DFT results

Within HSE06, YHfZn2 (P4/mmm) (remark: doubtful: it includes the strain energy of another functional's geometry) is found to have a formation energy of -0.26 eV/atom.

CaMgSc4In6 (C2/m) was studied in optB88-vdW (remark: doubtful: it includes the strain energy of another functional's geometry), where its formation energy equals -0.35 eV/atom.